DFT results

ScHf4N4 in I4/m, dilute Pd solute by DFT (r2SCAN) → palladium heat of solution 0.99 eV, E_sol(Pd) at the solubility limit 2.15 eV, volume change per Pd solute atom 3.6 Å3
NbRe in #65, dilute Pd dopant by DFT (r2SCAN) → palladium heat of solution 0.65 eV, E_sol(Pd) at the solubility limit 1.10 eV, volume change per Pd solute atom 0.7 Å3
Co7Ni in #225, dilute Pd dopant by DFT (r2SCAN) → palladium heat of solution 0.29 eV, E_sol(Pd) at the solubility limit 0.32 eV, volume change per Pd solute atom 5.2 Å3
Co8Ga in #139, dilute Pd dopant by DFT (r2SCAN) → palladium heat of solution 0.21 eV, E_sol(Pd) at the solubility limit 1.14 eV, volume change per Pd solute atom 1.9 Å3